Q: What does DFT (r2SCAN) give for PtNbHfS6 (P3m1, No. 156) (remark: doubtful: it includes the strain energy of another functional's geometry)?
A: The ΔHf is -1.14 eV atom⁻¹.